First-principles data

According to r²SCAN+rVV10 with HSE06 band edges, the point defect As_{Se} in cadmoselite (CdSe) (remark: spin-orbit coupling matters here, and is left out; this method missed its lab check) has a transition level above valence band (0/-1) of 0.63 eV and a transition level below conduction band (0/-1) of 0.95 eV. Experiment gives CdSe (P63mc) a defect level above the valence band of 750 meV (for As, acceptor).
According to RPBE//rev-vdW-DF2, the H-transfer step from adsorbed CHC(C)O to the Ru(10-15) surface, CHC(C)O* → CC(C)O* + H* has an activation barrier from the adsorbed reactant of 0.64 eV.
According to transition-state theory on ωB97M(2)//PBE0-D3(BJ), the gas-phase reaction Se(OtBu)2 + H2O → Se(OH)(OtBu) + tBuOH (remark: not checked against measurements; the barrier from the reactants' complex may be much higher) has a log10 of the rate per molecule in s⁻¹ under 100 Pa of the co-reactant (200 °C) of -13.1, a log10 of the rate per molecule in s⁻¹ under 100 Pa of the co-reactant (300 °C) of -10.4 and a log10 of the rate per molecule in s⁻¹ under 100 Pa of the co-reactant (400 °C) of -8.5.
At the ωB97M-V/SMD//B3LYP-D4 with no outer waters and a literature proton hydration energy level, the aqueous equilibrium [VO(O2)(OH)2]⁻ ⇌ [VO2(O2)(OH)]²⁻ + H⁺ (ligand, in any protonation state: peroxide) (remark: this method missed its lab check; the method's mean absolute error on like measurements is 4.1 log units) shows a pKa at 25 °C of 10.1 and a standard Gibbs energy of reaction at 25 °C of 57.6 kJ/mol.
At the LDA on r²SCAN+rVV10 geometries level, a free-standing (111) film of 8 cation layers cut from rhombohedral (R3) HfO2 (indexed on a 5.1 × 5.1 × 5.1 Å cell, bare, faces named by its polarization as cut) (remark: not checked against measurements) shows an energy of the crystal that it was cut from relative to the bulk monoclinic (P21/c) phase of 182.9 meV per cation.
At the PBEsol (partly with r²SCAN force constants) + T-matrix and Boltzmann transport level, the point defect Ga_{C} in 4H-SiC in P63mc (4H phase, 1×10²⁰ defects/cm³ on C h sites, +2 charge state, spin moment 3 μB each, excluding scattering by free carriers, isotropic average) (remark: the same calculation in r2SCAN missed its lab check on dopants that give free carriers; the defect's scattering is probably a little low; leaves out scattering by the defect's spin or reorientation; from a small supercell, whose images affect the defect strongly) shows a lattice thermal conductivity at 300 K (with only the defect's force-constant change) of 213 W/(m K).
At the r²SCAN+rVV10 level, the reaction SiHCl* → Si* + HCl(g) (elimination from an adsorbed fragment; the group's Cl leaves with one of its own H atoms) bridging neighbouring atoms of two dimers in one row (Ge and Ge) on otherwise clean Si(001)-2×1, with its top layer of Ge (2.36 nm² cell) (remark: the saddle covers only part of the step) shows a zero-point correction to the activation barrier (from the start of the path) of -0.03 eV.
At the binary-encounter-Bethe (BEB) theory on Hartree-Fock orbitals with an ωB97M-V threshold level, gaseous PCl3 (name: phosphorus trichloride) (remark: not checked against measurements) shows an electron-impact ionization rate coefficient (Maxwellian electrons, kT = 2 eV) of 2e-16 m³/s, an electron-impact ionization rate coefficient (Maxwellian electrons, kT = 3 eV) of 1.9e-15 m³/s, an electron-impact ionization rate coefficient (Maxwellian electrons, kT = 5 eV) of 1.4e-14 m³/s and an electron-impact ionization rate coefficient (Maxwellian electrons, kT = 10 eV) of 8.1e-14 m³/s.
At the GGA-PBEsol level, Cu self-diffusion along the Σ3 (112)[1-10] symmetric tilt grain boundary in fcc Cu (remark: the same calculation in r2SCAN missed its lab check) shows an activation energy including any defect formation (along [1-10]) of 1.26 eV, an activation energy including any defect formation (along [11-1]) of 1.55 eV and an activation energy in the easiest direction minus the bulk's of -0.81 eV.
According to RPBE, off-center O on Si's site in NiSi in Pnma (remark: not checked against measurements) has a formation energy relative to that of O's most stable site (extreme Ni-rich limit, where a native defect costs no energy) of 0.00 eV, a formation energy relative to that of O's most stable site (extreme Si-rich limit, where a native defect costs no energy) of 3.41 eV and a formation energy relative to that of O's most stable site (chemical potentials midway between their two extremes) of 1.54 eV.
At the r²SCAN level, an O atom (bonded to 1 In, 1 Ga and 1 Zn; 2.97 Å from the defect) at an O vacancy (charge +2; the missing O was bonded to 2 In and 1 Ga; nearest metals Ga at 1.7 Å, In at 2.5 Å, In at 2.7 Å, Zn at 3.1 Å and In at 3.4 Å) in low-density amorphous InGaZnO4 (4.75 g/cm³) (remark: not checked against measurements; a learned potential made the glass; without the cell's charged background, about 0.2 eV higher per unit of positive charge; with the core hole its sign may differ) shows an initial-state O 1s binding-energy shift (relative to its element's mean in the defect-free film) of 0.75 eV and an initial-state O 1s binding-energy shift (relative to the same atom without the defect) of 0.24 eV.
At the r²SCAN on r²SCAN+rVV10 geometries level, a C atom (in CH5AlN; bonded to 3 H and Al) of the adsorbed product of the step N-AlMe2* + NH3 → N-AlMe(NH2)* + CH4 (earlier: AlMe3 monomer binds at N-H and loses Me as CH4) on AlN(10-10) with one NH2 on each surface Al atom and one H on each surface N atom (surface coverage 1.08 nm⁻²) (remark: the product may have lower forms) shows a Bader charge of C (ground state) of -0.64 e, a Bader charge of C (with the core hole, counting its charge) of -1.33 e and an adsorbate's gain of Bader electrons with the core hole (which overstates the charge transfer) of 0.15.
At the r²SCAN+rVV10 level, a free-standing Hf0.5Zr0.5O2 slab (parent phase: tetragonal P42/nmc, orientation: (110), cation layers: 6) (indexed using lattice parameters 3.6, 3.6 and 5.2 Å, Hf planes alternating with Zr planes, 2 additional peroxidic O per 26 Å² on each of the two surfaces) (remark: not checked against measurements; it may have no barrier to the lower form; only metastable) shows a polar displacement of the cations relative to the anions in the film's middle (in-plane magnitude) of 0.063 Å and a polar displacement of the cations relative to the anions in the film's middle (out-of-plane magnitude) of 0.000 Å.
At the r²SCAN+rVV10 level, a Cl atom (in Cl2Si; bonded to Si; one of 2 alike) of reacted SiCl2 (turned into Cl2HOSi (with OH from the slab, on Si)) on (101) surface of α-cristobalite SiO2 with a single-silanol density of 4.9 nm⁻² (surface coverage 0.61 nm⁻²) (remark: other products may be lower) shows a bond length Cl-Si of 2.04 Å and a height above the adsorbate-free surface's top heavy atom of 1.7 Å.
At the HSE06 on r²SCAN+rVV10 geometries level, ZrO2 (Pca2₁) doped with Ge at 6.25% of the cation sublattice ((001) epitaxial film, +1% biaxial strain, alloy modeled by one Zr30Ge2O64 SQS) (remark: not checked against measurements) shows a calculated band gap (counting any defect levels) of 5.47 eV.
According to PBE0-D3(BJ)/SMD//B3LYP-D4, the reaction of the SiGe model cluster Ge(SiH3)(OH)2-SiH3 with OH⁻ and N(CH3)4⁺ in water that breaks the Ge–Si bond (3 additional explicit water molecules, 1 M preassociated etchant, associative pathway) (remark: this method missed its lab check) has a Gibbs energy of the reactant complex relative to the separated reactants (25 °C) of -2.4 kJ/mol, a Gibbs energy of the first transition state relative to the separated reactants (Ge-O forms and 2 H transfers, 25 °C) of 30.8 kJ/mol, a Gibbs energy of the first intermediate relative to the separated reactants (adduct, 25 °C) of 19.8 kJ/mol, a Gibbs energy of the second transition state relative to the separated reactants (Ge-Si breaks, 25 °C) of 64.9 kJ/mol, a Gibbs energy of the second intermediate relative to the separated reactants (with the bond broken and a new group on the center, 25 °C) of 56.3 kJ/mol and a Gibbs energy of the third transition state relative to the separated reactants (H transfer, 25 °C) of 64.8 kJ/mol.
At the ωB97M-V//ωB97X-D3(BJ) level, gaseous Mo(CO)4(PF3) (name: tetracarbonyl(trifluorophosphine)molybdenum) shows a Mo 4d share of the orbital emptied by vertical ionization of 68 %, a O 2p share of the orbital emptied by vertical ionization of 19 %, a C 2p share of the orbital emptied by vertical ionization of 11 % and a root-mean-square radius of the orbital emptied by vertical ionization of 1.8 Å.
At the GGA-PBEsol level, Ta in Im-3m ((001)[100] shear loading, all other σij = 0) shows a true shear stress (at 1.4% shear strain) of 1.09 GPa, a true shear stress (at 3.5% shear strain) of 2.57 GPa, a true shear stress (at 7% shear strain) of 4.83 GPa, a true shear stress (at 10.5% shear strain) of 6.35 GPa, a true shear stress (at 14% shear strain) of 8.86 GPa and a true shear stress (at 17.5% shear strain) of 11.5 GPa.
At the HSE06-D3(BJ)//r²SCAN+rVV10 level, the reaction Mg (adatom) + In (top layer) → Mg (top layer) + In (adatom) (an adatom's exchange into the top layer) on adsorbate-free InAs(110) (1.57 nm² supercell) (remark: not checked against measurements) shows a reaction energy of -0.76 eV.
According to rev-vdW-DF2, H loss from cyclo[C(CHCH3)CHCHCHCHCH]* to the surface, giving cyclo[C(CHCH2)CHCHCHCHCH]* + H*, on Mo(110) (remark: this method missed its lab check) has an activation barrier from the adsorbed reactant of 0.33 eV.
According to HSE06 on r²SCAN geometries, an O atom (bonded to 2 In and 2 Zn; 2.80 Å from the defect) at interstitial H (charge -1; as a hydroxyl; nearest metals Zn at 2.3 Å, Zn at 2.3 Å, Zn at 2.4 Å, Zn at 2.5 Å and Zn at 2.7 Å) in a-InZnO (In:Zn = 1:3) (remark: such values missed their lab check; a learned potential made the glass; it may ionize in a larger cell; metals trap two of the electrons, and in HSE06 such forms are almost never as stable as charge +1; includes a lasting rearrangement of the glass) has a quadrupole coupling C_Q of ¹⁷O of -1.06 MHz.
According to HSE06 on r²SCAN+rVV10 geometries, Li+In co-substituted ZnO in the zinc blende structure (cation site fractions: Li 8.33%, In 8.33%) (σ = 0, single SQS configuration, Zn40Li4In4O48) (remark: not checked against measurements) has a highest filled level relative to the wurtzite phase's (aligned at the anions) of -0.05 eV and a lowest empty level relative to the wurtzite phase's (aligned at the anions) of -0.06 eV.
At the HSE06 on r²SCAN+rVV10 geometries level, Gd in place of Hf paired with a vacancy of O at the 180° domain wall on (010) in polar orthorhombic (Pca21) Hf0.5Zr0.5O2 (with the tetragonal pattern reversed and the polar layers in register, which is locally Pbca, cations ordered in planes that alternate along c, charge +1, defect at (0, 0, 0) and (0.25, -0.25, -0.25) of the non-polar parent's cell, 3-fold O site, one defect per 53 Å² of wall, wall moving with oxygen crossing the cation plane) (remark: not checked against measurements) shows a barrier for the same area of wall without the defect of 0.849 eV.
At the RPBE//rev-vdW-DF2 level, H loss from CH3C(CH)CH* to give CH3C(C)CH* and H* on the N-terminated (10-11) facet of epsilon-TaN (remark: not checked against measurements) shows a reaction energy (each species adsorbed separately) of -0.11 eV.